Computed values

We ran HSE06 on Sn2PbSi5 [P-42m] (-2.25% uniaxial strain along [001], other dimensions held) and found that its wavenumber of the lowest-lying optical phonon at the Brillouin zone centre (negative if imaginary) is 58.45 cm^-1. We ran LDA on Ge₂SiSn [Pmm2] (at 4.5 GPa) and found that its average volume per atom is 22.8 A^3/atom. When AuPtRuTi [Pmmm] is calculated with MACE-MPA-0 (machine-learned potential), the formation energy from the elements is -0.45 eV per atom. We ran PET-OMat-S (machine-learned potential) on Cd5ZnTeS3Se2 [Cm] and found that its polycrystalline transverse sound velocity is 1.756 km s⁻¹ and its Debye temperature derived from elastic moduli is 194.0 K. We ran PET-OMat-S (machine-learned potential) on K₂LiNaSeTe [I2₁2₁2₁] and found that its bulk modulus B is 19 GPa. When GeIr₆Pb₅ [R32] is calculated with r²SCAN, the formation energy from the elements is 0.12 eV per atom. When FeO₃Ru [Amm2] is calculated with r²SCAN (remark: not the ground state; doubtful), the formation energy from the elements is -1.14 eV per atom. When Cl₂H₅N [Imm2] is calculated with DD-r2SCANH, the calculated minimum direct band gap is 9.119 eV. We ran HSE06 on AlGaNP [R3m] (+0.5% biaxial strain in the (0001) plane) and found that its strain energy per atom is 0.524 meV/atom and its average in-plane stress (tensile positive) is 1.137 GPa. We ran PBEsol on CdHg₄Mg₂Te₇ [R3m] (remark: without LO-TO splitting) and found that its highest-frequency Γ mode without LO–TO splitting is 261 cm^-1. We ran PBEsol on CuZn₂ [P4/nmm] (-1.2% biaxial strain in the (001) plane) (remark: without LO-TO splitting) and found that its highest-frequency Γ mode without LO–TO splitting is 224 cm^-1. We ran PBEsol on AlAs₃In₅P₃ [P3m1] and found that its wavenumber of the lowest-lying optical phonon at the Brillouin zone centre (negative if imaginary) is 30.85 cm^-1, its directionally averaged lattice thermal conductivity κL at 300 K is 19.30 W/m-K, its κ_lat ⊥ c at 300 K is 22.03 W/m-K and its isotropic average of the lattice thermal conductivity tensor at 300 K in the absence of isotopic disorder is 19.35 W/m-K.